Simulation summary

When O-vacancy defect near the interface of an amorphous HfO2 film on amorphous In2O3 (3.7 Å deep in the a-In2O3 layer measured from interface 1, bonded to 3 In) is calculated with HISS (remark: one site in one model; shallow levels aren't counted; a lower structure may be missing), the stable charge with the Fermi level at the VBM of amorphous In2O3 is 2 e and the stable charge with the Fermi level at the CBM of amorphous In2O3 is 0.00 e.